Computed values

We ran r2SCAN on substitutional N on the O site complexed with a Ga monovacancy in β-Ga2O3 in C2/m (4 O around the Ga site (mean 1.84 Å) and 3 Ga around the O site (mean 1.87 Å), M = 0 μ_B for charge +2, 1 μ_B for charge +1) (remark: one charge is never the lowest (negative U); the same atoms are lower as another defect; it has rearranged away from the named sites; such values missed their lab check) and found that its relaxation energy (charge +2, from the geometry of charge +1) is 1.45 eV, its Huang Rhys factor (charge +2, from the geometry of charge +1) is 35, its effective phonon energy (charge +2, along the +2/+1 configuration coordinate) is 36 meV and its effective phonon energy (charge +1, along the +2/+1 configuration coordinate) is 38 meV.
When substitutional Ga on the Al site complexed with a N monovacancy in wurtzite AlN in P6_3mc (total magnetic moment 1 μB for q = 0 and 0 μB for q = -1, metastable configuration at q = 0) is calculated with HSE06 (remark: such values missed their lab check), the relaxation energy (charge 0, from the geometry of charge -1) is 0.80 eV, the Huang Rhys factor (charge 0, from the geometry of charge -1) is 15, the effective phonon energy (charge 0, along the 0/-1 configuration coordinate) is 44 meV, the relaxation energy (charge -1, from the geometry of charge 0) is 0.77 eV, the Huang Rhys factor (charge -1, from the geometry of charge 0) is 14 and the effective phonon energy (charge -1, along the 0/-1 configuration coordinate) is 46 meV.
When a Si-vacancy complex in diamond (C) (total magnetization (μB): 1 for q = +1, 2 for q = 0) is calculated with DD-r2SCAN (remark: such values missed their lab check), the relaxation energy (charge +1, from the geometry of charge 0) is 0.07 eV, the Huang Rhys factor (charge +1, from the geometry of charge 0) is 0.92, the effective phonon energy (charge +1, along the +1/0 configuration coordinate) is 76 meV, the relaxation energy (charge 0, from the geometry of charge +1) is 0.08 eV, the Huang Rhys factor (charge 0, from the geometry of charge +1) is 0.97 and the effective phonon energy (charge 0, along the +1/0 configuration coordinate) is 83 meV.
When substitutional Te on the O site in bixbyite In2O3 in Ia-3 (total magnetic moment 1 μB for q = +3 and 0 μB for q = +2, metastable configuration at q = +3) is calculated with r2SCAN (remark: it has rearranged away from the named sites; one charge is never the lowest (negative U); from an extrapolated curve; such values missed their lab check), the relaxation energy (charge +3, from the geometry of charge +2) is 0.76 eV and the Huang Rhys factor (charge +3, from the geometry of charge +2) is 43.